First-principles data

MgCdTe2 [Pm] / r2SCAN+rVV10 / rms displacement at 298 K (Te, a): 0.151 Å / rms displacement at 298 K (Te, b): 0.137 Å / rms displacement at 298 K (Te, c): 0.151 Å